compound; symmetry; theory; density ρ [g/cm^3]; energy above the lowest-energy combination of other phases [meV per atom]; cohesive energy per atom [eV atom⁻¹]
AlPd2NaO6; P-31m; r2SCAN+rVV10; 4.63; 18; 4.53